Calculated properties

With r2SCAN+rVV10 shifted to the HSE06 gap, we obtain for Hg2SbF5 in P1 an Abbe value of 9.4.

Calculations on triclinic C18H14BrNO2 in P-1 with r2SCAN+rVV10 shifted to the HSE06 gap yield an Abbe value of 6.8.

With r2SCAN+rVV10 shifted to the HSE06 gap, we obtain for monoclinic FrHCl6 in C2/m an Abbe value of 21.

Calculations on triclinic C24H26N2O2Si2 in P-1 with r2SCAN+rVV10 shifted to the HSE06 gap yield an Abbe value of 8.1.

Calculations on triclinic RbTcO3 in P-1 with r2SCAN shifted to the HSE06 gap yield an Abbe value of 4.5.

With r2SCAN+rVV10 shifted to the HSE06 gap, we obtain for triclinic C16H8O3 in P-1 an Abbe value of 4.2.

With r2SCAN+rVV10 shifted to the HSE06 gap, we obtain for triclinic C16H13Cl2P in P-1 an Abbe value of 8.0.

With r2SCAN+rVV10 shifted to the HSE06 gap, we obtain for triclinic C10H9NO4 in P-1 an Abbe value of 8.4.

Calculations on triclinic C12H17N3O3 in P-1 with r2SCAN+rVV10 shifted to the HSE06 gap yield an Abbe value of 3.9.

With r2SCAN+rVV10 shifted to the HSE06 gap, we obtain for triclinic C24H26N4O4 in P-1 an Abbe value of 9.4.

Calculations on monoclinic C6H8N2O2 in P21/c with r2SCAN+rVV10 shifted to the HSE06 gap yield an Abbe value of 7.4.

Calculations on triclinic C30H44N2O4 in P-1 with r2SCAN+rVV10 shifted to the HSE06 gap yield an Abbe value of 4.8.

With r2SCAN+rVV10 shifted to the HSE06 gap, we obtain for triclinic C16H16Cl2N2O3 in P-1 an Abbe value of 11.

With r2SCAN+rVV10 shifted to the HSE06 gap, we obtain for triclinic C14H13IN2O3 in P-1 an Abbe value of 8.0.

With r2SCAN+rVV10 shifted to the HSE06 gap, we obtain for triclinic C12H12Cl2N2O3 in P-1 an Abbe value of 7.0.

Calculations on C16H12N2 in P21/c with r2SCAN+rVV10 shifted to the HSE06 gap yield an Abbe value of 5.9.

With r2SCAN+rVV10 shifted to the HSE06 gap, we obtain for triclinic C8H7Cl2N3S in P-1 an Abbe value of 8.3.

With r2SCAN shifted to the HSE06 gap, we obtain for orthorhombic ordered Sr0.5Ca0.5CuO2 in Amm2 an Abbe value of 11.

Calculations on triclinic C17H15ClN2O5 in P-1 with r2SCAN+rVV10 shifted to the HSE06 gap yield an Abbe value of 9.0.

With r2SCAN shifted to the HSE06 gap, we obtain for CaPd2F8 in C2/m an Abbe value of 6.7.

Calculations on monoclinic K2Cd(N3)4 in C2/m with r2SCAN shifted to the HSE06 gap yield an Abbe value of 26.

Calculations on monoclinic C12H30I4N2 in C2/m with r2SCAN+rVV10 shifted to the HSE06 gap yield an Abbe value of 2.8.

With r2SCAN shifted to the HSE06 gap, we obtain for tetragonal CsAuC2 in P4/mmm an Abbe value of 7.9.

Calculations on triclinic C13H13FN2O3 in P-1 with r2SCAN+rVV10 shifted to the HSE06 gap yield an Abbe value of 9.3.

With r2SCAN+rVV10 shifted to the HSE06 gap, we obtain for C6H5N2O6Rb in P21/c an Abbe value of 4.6.

With r2SCAN+rVV10 shifted to the HSE06 gap, we obtain for monoclinic C9H8O in P21/c an Abbe value of 10.

With r2SCAN+rVV10 shifted to the HSE06 gap, we obtain for hexagonal RbIBr2 in P63/mmc an Abbe value of 12.

With r2SCAN+rVV10 shifted to the HSE06 gap, we obtain for triclinic C22H30N4O6 in P-1 an Abbe value of 3.5.

Calculations on triclinic C22H14N2 in P-1 with r2SCAN+rVV10 shifted to the HSE06 gap yield an Abbe value of 12.

Calculations on ZnF6 in P-1 with r2SCAN+rVV10 shifted to the HSE06 gap yield an Abbe value of 20.

Calculations on triclinic C14H10O4N2 in P-1 with r2SCAN+rVV10 shifted to the HSE06 gap yield an Abbe value of 9.6.

With r2SCAN+rVV10 shifted to the HSE06 gap, we obtain for triclinic C21H15BrN2S in P-1 an Abbe value of 6.4.